Calculated properties

The (0001) face of CrV2MoN5 (space group P63mc) was studied in r2SCAN, where its surface energy equals 1.80 J/m2.
Within r2SCAN, the (100) face of Ag20Bi3RuF32 (space group I-4) is found to have a surface energy of 0.46 J/m2.